DFT results

In4Se3S (space group P3m1) by HSE06@PBE → calculated largest energy gap near the Fermi level 1.026 eV, calculated energy separation between the highest filled and lowest empty states 1.026 eV